Calculated properties

PET-OMat-S (machine-learned potential) run on Mg4Ta2Pd3Ir3 (space group P4/mmm) finished: Voigt–Reuss–Hill shear modulus = 47.14 GPa, Young's modulus (Voigt–Reuss–Hill average) = 126.2 GPa, elastic stiffness coefficient c11 = 205.3 GPa, elastic stiffness coefficient c12 = 68.93 GPa, elastic stiffness coefficient c13 = 120.0 GPa, elastic stiffness coefficient c33 = 144.5 GPa
PET-MAD-S 1.6 (machine-learned potential) run on monoclinic Zn2CdPb4STe6 (space group Cm, #8) finished: Voigt–Reuss–Hill shear modulus = 9.32 GPa, Young's modulus (Voigt–Reuss–Hill average) = 24.60 GPa, ν_VRH = 0.319, polycrystalline longitudinal sound velocity = 2.299 km s⁻¹, speed of sound (shear waves, polycrystal) = 1.184 km s⁻¹, Debye temperature from elastic constants = 122.7 K
MACE-MPA-0 (machine-learned potential) run on trigonal CdCo7O8 (space group P3m1, #156) (remark: not the ground state) finished: Voigt–Reuss–Hill shear modulus = 39.70 GPa, Young's modulus (Voigt–Reuss–Hill average) = 109.3 GPa, elastic stiffness coefficient c11 = 206.3 GPa, elastic stiffness coefficient c12 = 121.6 GPa, elastic stiffness coefficient c13 = 114.9 GPa, elastic stiffness coefficient c33 = 215.6 GPa
PET-OMat-S (machine-learned potential) run on rhombohedral IrAgNi2Al4 (space group R-3m, #166) finished: Voigt–Reuss–Hill shear modulus = 57.23 GPa, Young's modulus (Voigt–Reuss–Hill average) = 152.8 GPa, elastic stiffness coefficient c11 = 253.6 GPa, elastic stiffness coefficient c12 = 118.5 GPa, elastic stiffness coefficient c13 = 98.36 GPa, elastic stiffness coefficient c33 = 250.8 GPa
PET-MAD-S 1.6 (machine-learned potential) run on cubic CaInBr6 (space group Fm-3m, #225) finished: Voigt–Reuss–Hill shear modulus = 6.87 GPa, Young's modulus (Voigt–Reuss–Hill average) = 18.64 GPa, elastic stiffness coefficient c11 = 51.28 GPa, elastic stiffness coefficient c12 = 7.08 GPa, elastic stiffness coefficient c44 = 2.27 GPa, ν_VRH = 0.357
SevenNet-l3i5 (machine-learned potential) run on cubic Sr2ZrTaO6 (space group Fm-3m, #225) finished: Voigt–Reuss–Hill shear modulus = 58.75 GPa, Young's modulus (Voigt–Reuss–Hill average) = 156.7 GPa, elastic stiffness coefficient c11 = 300.3 GPa, elastic stiffness coefficient c12 = 85.75 GPa, elastic stiffness coefficient c44 = 38.33 GPa, ν_VRH = 0.334
MACE-MPA-0 (machine-learned potential) run on orthorhombic Co5Fe3 (space group Cmmm, #65) finished: Voigt–Reuss–Hill shear modulus = 90.52 GPa, Young's modulus (Voigt–Reuss–Hill average) = 236.5 GPa, ν_VRH = 0.306, polycrystalline longitudinal sound velocity = 6.247 km s⁻¹, speed of sound (shear waves, polycrystal) = 3.300 km s⁻¹, Debye temperature from elastic constants = 486.0 K
PET-OMat-S (machine-learned potential) run on rhombohedral CaTlInPbCl6 (space group R3, #146) finished: Voigt–Reuss–Hill shear modulus = 6.92 GPa, Young's modulus (Voigt–Reuss–Hill average) = 18.75 GPa, elastic stiffness coefficient c11 = 33.45 GPa, elastic stiffness coefficient c12 = 21.52 GPa, elastic stiffness coefficient c13 = 16.00 GPa, elastic stiffness coefficient c33 = 24.62 GPa
PET-OMat-S (machine-learned potential) run on tetragonal Fe3Co4Sn (space group P4/mmm, #123) finished: Voigt–Reuss–Hill shear modulus = 63.24 GPa, Young's modulus (Voigt–Reuss–Hill average) = 167.8 GPa, elastic stiffness coefficient c11 = 271.9 GPa, elastic stiffness coefficient c12 = 60.75 GPa, elastic stiffness coefficient c13 = 145.7 GPa, elastic stiffness coefficient c33 = 201.1 GPa
PET-OMAD-S (machine-learned potential) run on orthorhombic Sc3BiSe2 (space group Immm, #71) finished: Voigt–Reuss–Hill shear modulus = 39.00 GPa, Young's modulus (Voigt–Reuss–Hill average) = 99.79 GPa, ν_VRH = 0.279, polycrystalline longitudinal sound velocity = 4.471 km s⁻¹, speed of sound (shear waves, polycrystal) = 2.474 km s⁻¹, Debye temperature from elastic constants = 293.8 K
r²SCAN run on orthorhombic Al3NbO7 (space group Pnma, #62) (remark: doubtful: the cell is unstable against strain in DFT) finished: Voigt–Reuss–Hill shear modulus = 22.74 GPa, Young's modulus (Voigt–Reuss–Hill average) = 60.39 GPa, ν_VRH = 0.328, polycrystalline longitudinal sound velocity = 5.115 km s⁻¹, speed of sound (shear waves, polycrystal) = 2.587 km s⁻¹, Debye temperature from elastic constants = 370.1 K
rev-vdW-DF2 run on rhombohedral BaSrSbCl (space group R3m, #160) finished: Voigt–Reuss–Hill shear modulus = 12.74 GPa, Young's modulus (Voigt–Reuss–Hill average) = 32.40 GPa, elastic stiffness coefficient c11 = 45.90 GPa, elastic stiffness coefficient c12 = 18.90 GPa, elastic stiffness coefficient c13 = 16.89 GPa